r²SCAN+rVV10+SOC predicts that the (11-20) surface of CuGePS (R3m) (7.5 Å film) has an ionisation energy of 5.3 eV.
r²SCAN predicts that a (0 1 0) slab of NaLiZnSe2 (C2/m, No. 12) (6.1 Å slab) has an ionisation energy of 4.8 eV.